crystal  symmetry  system  theory  remark  C_Q(⁶⁷Zn) [MHz]  N↑ − N↓ in the atom's Voronoi cell [electrons]
O1 Zn1  -  defect pair of a copper substitutional on zinc and a zinc vacancy, charge 0, spin 3/2, about C1 symmetry, nucleus: Zn with 4 O at 1.94 to 2.00 Å, 5.63 Å from the atom with the most spin  PBEsol on HSE06 geometries  another electronic state than HSE06's; sensitive to the k-mesh  10.9  0.010
monoclinic Ga1 In1 O4 Zn1  No. 10  defect pair of a tungsten substitutional on indium and a gallium vacancy, Ga and Zn ordered in rows, charge +1, spin 1/2, on the In site with 6 O at a mean 2.19 Å, about C1 symmetry, nucleus: Zn with 4 O at 1.95 to 2.00 Å, 1.96 Å from the atom with the most spin  r2SCAN on HSE06 geometries  not fully relaxed  -8.62  0.019